First-principles data

- La2YAl3O9 in P4/mmm, #123, biaxially strained by +0.75% in the (001) plane: PBE calculated bandgap 3.10 eV
- WAl2 in Cmmm, #65: LDA ρ 8.971 g cm⁻³, mean distance to the closest neighbouring atom 2.641 Å, unit-cell edge length a 3.652 Å, unit cell dimension b 11.73 Å, cell length c 4.111 Å, ⟨d_NN⟩ (W site, 12-fold coordination) 2.757 Å
- RuNiGa2 in P4/mmm, #123, at 6 GPa: LDA volume per atom 12.0 Å3/atom
- Hf2ZrTiO8 in Pm, #6, (001)-plane biaxial strain: -2.4%, cell clamped out of plane: PET-MAD-S 1.6 (machine-learned potential) energy relative to the unstrained structure 15.53 meV per atom, mean biaxial stress (tension positive) -9.883 GPa
- GeSiC2 in P-6m2, -0.75% biaxial strain in the (0001) plane: r2SCAN+rVV10 calculated bandgap 1.79 eV
- Mg6SnZnSe8 in C2/m, #12: MACE-MPA-0 (machine-learned potential) ΔH_f -1.01 eV per atom
- W3Ru3AlSi2 in P-62m, #189, at 8 GPa: PBE N(E_F) 0.783 states/eV per atom
- BaCa2Co6O12 in P-6, #174: PBE+U net magnetization 0.00 μB per atom
- ordered CdS0.5Se0.5 in P-6m2, #187, biaxially strained by +2.4% in the (0001) plane: r2SCAN calculated bandgap 0.66 eV
- ScB3N4 in Pmm2, #25: PBE+D3(BJ) volume per atom 10.0 Å3/atom
- NaReO4 in I41/a, #88, biaxially strained by +1.2% in the (001) plane: WC volume per atom 13.9 Å3/atom
- β-LiAl in Fd-3m: PBEsol frequency of the lowest Γ-point optical mode (negative values denote imaginary frequencies) 273.6 1/cm